Calculated properties

fluorinated ($\bar{1}$11) facet of m-ZrO$_{2}$ carrying 18.0 F per square nanometre, reaction ZrBr3* + F* + HBr(g) → ZrBr4* + HF(g) at a top Zr atom (originally bonded to 6 F; already out on the surface, 6.4 Å from its lattice site), in a rebuilt form of the surface, 1.33 nm² cell | ωB97M-V//r2SCAN+rVV10 (remark: not checked against measurements; a state may be metastable; the surface has many rebuilt forms, and lower ones may exist; the surface is metastable, as it has a lower form) | reaction energy ΔE for taking up the ligand: 0.48 eV
SnF$_{4}$(001), reaction Sn(OH)3* + F* + H2O(g) → Sn(OH)4* + HF(g) at a top Sn atom (originally bonded to 6 F), 1.65 nm² cell | RPBE//r2SCAN+rVV10 (remark: not checked against measurements; a state is an ion pair, not a neutral adsorbed molecule) | reaction energy ΔE for taking up the ligand: -0.14 eV
alpha-AlF$_{3}$(11$\bar{2}$0), reaction Al(py)* + pyridine(g) → Al(py)2* (py = pyridine) at a top Al atom (originally bonded to 5 F), 1.39 nm² cell | r2SCAN+rVV10 (remark: not checked against measurements; a state may be metastable) | reaction energy ΔE for taking up the ligand: -1.59 eV
amorphous-state GaF$_{3}$, reaction Ga* + PMe3(g) → Ga(PMe3)* at a top Ga atom (originally bonded to 5 F), 1.39 nm² cell | r2SCAN+rVV10 (remark: not checked against measurements; a state may be metastable; one site of one small amorphous model) | reaction energy ΔE for taking up the ligand: -1.92 eV